Computed values

Calculations on LiTb5Sn3 in P63/mcm with r²SCAN yield a Tb 5d electron count per atom (filled states) of 2.2, an E_F-referenced center of mass of the occupied Tb 5d partial DOS of -1.72 eV, a Sn 5s electron count per atom (filled states) of 1.3, an E_F-referenced center of mass of the occupied Sn 5s partial DOS of -7.54 eV, a Sn 5p electron count per atom (filled states) of 3.1 and an E_F-referenced center of mass of the occupied Sn 5p partial DOS of -2.20 eV.

With r²SCAN, we obtain for TiCr2B2 in I4/mmm a formation energy per atom of -0.46 eV atom⁻¹.

Calculations on ZnFe(O2)F5 in Imma with r²SCAN+U yield an average Bader volume of Zn of 9.7 Å^3, an average Bader volume of Fe of 7.3 Å^3, an average Bader volume of O of 12.9 Å^3 and an average Bader volume of F of 14.5 Å^3.

Calculations on La2Bi2TeSe in P4mm with r²SCAN+rVV10 yield a D(E_F) of 0.10 per eV per atom.

Calculations on Na2MnUN4 in P2/m with r²SCAN yield a N 2p electron count per atom (filled states) of 4.0 and a DOS-weighted average of E − E_VBM over occupied N 2p states of -2.76 eV.

With r²SCAN+rVV10, we obtain for BaAg2SbTe4 in I222 a Sb 5p electron count per atom (filled states) of 2.8, a Te 5s electron count per atom (filled states) of 1.9, an E_F-referenced center of mass of the occupied Te 5s partial DOS of -11.24 eV, a Te 5p electron count per atom (filled states) of 4.7 and an E_F-referenced center of mass of the occupied Te 5p partial DOS of -2.70 eV.

With r²SCAN, we obtain for Sr2Zn3Ga5 in P-4m2 (remark: metallic, and in good metals electrons carry most of the heat) a bulk modulus divided by modulus of rigidity of 1.95, a longitudinal sound velocity of 4.09 km s⁻¹, a transverse speed of sound of 2.26 km s⁻¹, an average speed of sound of 2.52 km s⁻¹, a Debye temperature θ_D of 275 K and a κ_L,min of 0.64 W/m·K.

Calculations on (N2H5)2(C6O4Cl2) in P21/c with r²SCAN+rVV10 yield a C 2p electron count per atom (filled states) of 2.2, a DOS-weighted average of E − E_VBM over occupied C 2p states of -5.77 eV, a H 1s electron count per atom (filled states) of 0.4, a DOS-weighted average of E − E_VBM over occupied H 1s states of -7.95 eV, an O 2p electron count per atom (filled states) of 4.6 and a DOS-weighted average of E − E_VBM over occupied O 2p states of -3.87 eV.

With r²SCAN, we obtain for Zr4CuAs in P4/mcc an imaginary part of the interband dielectric function at 3 eV of 12 and an imaginary part of the interband dielectric function at 5 eV of 8.4.

With r²SCAN+rVV10, we obtain for the 119Sn Mössbauer spectrum of CsMn2SnBr8 in P-3 a Sn IS vs. CaSnO3 or SnO2 of 2.96 mm/s, a quadrupolar splitting for Sn of 0.05 mm/s, an electric field gradient (EFG) V_zz at tin nuclei of -0.59 ×10²¹ V/m² and an asymmetry parameter of the electric field gradient at Sn of 0.00.

With r²SCAN+rVV10, we obtain for C15H10F5NO in Cc a density of states effective mass for electrons of 15 m_0, a CB effective density of states at 300 K of 1.5e+21 cm⁻³, a gap to the next-higher conduction band of 0.00 eV, a hole effective mass m_p* of 13 m_0, a m_h* (DOS) of 6.7 m_0 and a hole effective density of states (Nv) at 300 K of 4.4e+20 cm⁻³.

Calculations on RbNaPbF6 in P312 with r²SCAN yield an average electron effective mass of 1.30 m_0.